DFT results

CN2Zn [I-42d], Ga dopant on a Zn site (Ga_Zn), 1 of 12 replaced by DFT-r2SCAN => energy of substitution 1.77 eV
GaIrZr4 [I422] by DFT-HSE06 => theoretical band gap Eg 0.00 eV
4H-CSi, Ni dopant on a Si site (Ni_Si) (site 1 of 2), x_Ni = 25% by DFT-HSE06 => theoretical gap between the highest occupied and lowest unoccupied levels 0.000 eV
BaZn3Ga4 [P4/mmm] by BEEF-vdW (remark: doubtful) => electronic DOS in a window of about ±0.4 eV centered on the Fermi energy 0.386 states/eV per atom